Simulation summary

Task: estimate the r2SCAN result for Ga₂Rh₂ZrHfMg₂ in P-4m2 (P-4m2 ordering, 100% unlike pairs).
Answer: lattice parameter a 4.561 Å, c 6.466 Å, theoretical density 8.193 g cm⁻³ and ⟨d_NN⟩ 2.783 Å